- AlTaO4 (I41md): DFT-PBE a-axis length 6.536 Å, c-axis lattice parameter 5.961 Å, mass per unit volume 7.092 g/cm³, avg. NN distance rNN 1.921 Å, shortest interatomic distance 1.905 Å [expt.: AlTaO4 (alumotantite, Pbcn): density = 7.47 g/cm³]